DFT results

formula & space group & case & method & remark & result \\
\hline
GaIn$_4$Au$_3$Ba$_2$ & P$\bar{4}$m2 & - & r²SCAN & - & mean density of states in a window of roughly ±0.2 eV centred on E$_F$ 0.514 states/eV per atom \\
MnTeS2 & R-3m & - & PBEsol & doubtful & magnetocrystalline anisotropy energy E$_{MCA}$ (positive favors an easy axis) -0.135 meV per atom \\
AsCl$_3$ & R$\bar{3}$ & at 8 GPa & HSE06+D3 & - & cell volume per atom 21.3 A^3/atom \\
SnZrLaKO$_6$ & I$\bar{4}$ & -1% biaxial strain in the (110) plane & r²SCAN & - & cell volume per atom 13.4 A^3/atom \\
C$_{10}$H$_{10}$Cl$_2$CdN$_6$O$_2$ & P$\bar{1}$ & - & M11 & - & calculated E$_{gap}$ 8.92 eV \\
RhRu & P$\bar{3}$m1 & +2% uniaxial strain along [11-20] & optB88-vdW & - & mean density of states in a window of roughly ±0.2 eV centred on E$_F$ 1.199 states/eV per atom \\
Ta$_5$Nb$_2$ & I4/mmm & - & MACE-MPA-0 (machine-learned potential) & - & frequency of the lowest Γ-point optical mode (negative values denote imaginary frequencies) 38.93 cm-1 \\
CaSc2O4 & Pnma & +1.5% uniaxial strain along [010] & PBEsol & - & directionally averaged hole effective mass (harmonic mean) 1.728 m0; total energy per atom referenced to zero strain 2.294 meV per atom; σ$_{uniaxial}$ (tensile > 0) 4.356 GPa \\